Calculated properties

Within HSE06 on r²SCAN geometries, Be on Si's site at the 90° Shockley partial in Si [Fd-3m] (Burgers vector 1/6⟨112⟩, line along ⟨110⟩, glide plane (111), core structure: glide set, with the single-period reconstruction, one defect per 15.4 Å of line) (remark: not checked against measurements) is found to have a stable q (core site, EF − EV = Eg/2) of 0.00 e, a lowest-formation-energy charge state in the bulk crystal, EF at midgap of -2 e, a charge transition level ε(0/-1) at the dislocation core, relative to the bulk VBM of 0.69 eV, a bulk defect level (0/-1) above Ev of 0.12 eV and a bulk defect level (-1/-2) above Ev of 0.40 eV.
A Ga atom (bonded to 4 O; 3.40 Å from the defect) at interstitial H (charge +1; as a hydroxyl; nearest metals Ga at 2.5 Å, Zn at 2.5 Å, Zn at 2.6 Å, In at 2.8 Å and Ga at 3.0 Å) in amorphous In-Ga-Zn oxide (In:Ga:Zn = 1:2:1) was studied in r2SCAN meta-GGA (remark: such values missed their lab check; a learned potential made the glass), where its nuclear quadrupole coupling constant C_Q of ⁷¹Ga equals 14.8 MHz and its EFG tensor asymmetry equals 0.58.
the reaction H2O2* → 2 OH* on Ir(111) precovered with 1.9 hfac per nm² (1.61 nm² cell, hfac: hexafluoroacetylacetonate) was studied in r²SCAN+rVV10//rev-vdW-DF2 (remark: the same calculation in rev-vdW-DF2 missed its lab check on clean surfaces' barriers; the layer rearranges into a higher form than its reference, and a lower one may exist; the saddle has no imaginary mode on a rigid slab; the saddle is mainly another motion than the bond's breaking; the top lies below the separated reactants or products), where its reverse activation energy relative to the separately adsorbed products equals 2.49 eV.
Within rev-vdW-DF2, Sn in place of one Al atom 2.9 Å below the Al-terminated NiAl(100) surface (remark: this method missed its lab check on pure metals; the clean slab may be magnetic) is found to have an energy change on replacing one aluminum atom with tin (source: solid α-tin, sink: solid aluminum) of 1.59 eV.
The C–Si complex (CAl–SiAl) in α-aluminum oxide (charge +1, spin 1/2, about C3 symmetry, nucleus: Al with 6 O at 1.88 to 1.96 Å, 2.76 Å from the atom with the most spin) was studied in DD-PBE0 on HSE06 geometries (remark: the isotropic part lacks core polarization), where its isotropic component of the aluminum-27 hyperfine interaction equals -7.29 MHz and its axial part b of the aluminum-27 hyperfine interaction (A∥ = A_iso + 2b) equals 1.51 MHz.
Within r2SCAN meta-GGA, hydrogen atom occupying an interstitial hole at the (112̄1) twin grain boundary in WC-type TaN (areal solute density 1/0.66 nm⁻²) (remark: not checked against measurements; the host has moments that may be an artifact) is found to have a Rice-Wang change in work of separation per solute atom, solute at its most stable site on either fracture surface (negative if embrittling) of -1.74 eV, a W_sep(segregated) − W_sep(clean), solute at the lowest-energy site on either fracture surface of -0.42 J/m2 and an energy to transfer the solute from an interstitial site in bulk TaN to its most stable site on either fracture surface of -1.90 eV.
Within B3LYP-D4/C-PCM with no outer waters, aqueous-phase [Ce(C₂H₆O₂)(H₂O)₆]3+ (distorted square antiprismatic, doublet, ligand bound by 2 alcohol OH, protonated at coordinated alcohol O ×2; ligand, in any protonation state: ethylene glycol) is found to have a shortest bond length from Ce to the ligand's alcohol OH of 2.576 Å, a longest bond length from Ce to the ligand's alcohol OH of 2.607 Å, a min. Ce–water bond length of 2.547 Å and a d_max(Ce–OH2) of 2.578 Å.
Within r2SCAN meta-GGA, interstitial Sn diffusion in ditungsten carbide (W₂C) [P3̄1m, trigonal] is found to have a Bader charge of Sn in the lowest-energy configuration of 0.37 e, a magnetic moment of Sn in the lowest-energy state of 0 Bohr magnetons, a relaxation volume in the lowest-energy state of 20.0 Å³, a minimum Sn-C distance in the ground state of 2.36 Å and a minimum Sn-W distance in the ground state of 2.57 Å.